Q: What does LDA give for Ca<sub>2</sub>MgSe<sub>3</sub> in Immm, No. 71?
A: The effective mass of electrons is 0.19 m0.

Q: What does PBEsol give for Hg substituting for Zn in ZrCo2Zn in P4/mmm (1 in 8)?
A: The N(E) within ~0.4 eV of E<sub>F</sub> is 0.342 states/eV per atom.

Task: estimate the HISS result for a (11-20)-oriented surface of MnSe in P6<sub>3</sub>/mmc, No. 194 (film thickness 9.4 Å) (remark: not the ground state).
Answer: maximum local spin moment 4.457 Bohr magnetons

Q: What does r2SCAN give for a (100)-oriented surface of Hf<sub>3</sub>CoGe<sub>2</sub> in Pnma, No. 62 (film thickness 15.8 Å)?
A: The mean nearest-neighbour distance is 2.506 Å, the film thickness (nucleus to nucleus) is 15.66 Å and the minimum nearest-neighbour distance is 2.359 Å.

Task: estimate the SevenNet-0 (machine-learned potential) result for MgRh<sub>4</sub>In<sub>3</sub> in I4/mmm, No. 139.
Answer: bulk elastic modulus 151 GPa

Task: estimate the r2SCAN result for BaScIrO<sub>6</sub> in P312, No. 149.
Answer: volume per atom 15.6 Å^3/atom

Q: What does HSE12s give for a neutral Hf interstitial in Hf3GaC in Cmcm (30-atom cell)?
A: The N(E) within ~0.4 eV of E<sub>F</sub> is 0.410 states/eV per atom.

Q: What does PBEsol give for a (110)-oriented film of Sr<sub>3</sub>CaZn<sub>2</sub> (≈8-Å-thick layer)?
A: The N(E) within ~0.2 eV of E<sub>F</sub> is 0.946 states/eV per atom.

Q: What does r2SCAN give for a (001)-oriented surface of BaSn<sub>2</sub>O<sub>3</sub> in Imma, No. 74 (film thickness 15.4 Å)?
A: The VBM depth below vacuum is 4.46 eV.

Task: estimate the rVV10 result for a neutral Se vacancy (site 1 of 9) in Ta2Sn3SSe9 in P1 (30-atom cell).
Answer: N(E) within ~0.4 eV of E<sub>F</sub> 0.308 states/eV per atom

Q: What does r2SCAN give for a (110)-oriented surface of Ca<sub>2</sub>PdIn in P4/mmm, No. 123 (film thickness 9.9 Å)?
A: The N(E) within ~0.2 eV of E<sub>F</sub> is 0.426 states/eV per atom.

Q: What does PBEsol give for the (110) surface of Pd5Ag in P4/mmm (11.7 Å film)?
A: The work function is 5.11 eV.